Simulation summary

Formula, Space group, System, Method, Result
In₂ZnSe₄, "P3m1, No. 156", "two-dimensional crystal, layer number N = 1", rVV10, cleavage energy Ecl 0.50 J m-2
RhLaBa₂, "P4/nmm, No. 129", "Y substitutional on Ba (13-fold site), substitution level 1/16", r2SCAN, unit-cell edge length a 4.150 angstrom; average distance from the dopant site to its nearest neighbor 2.577 angstrom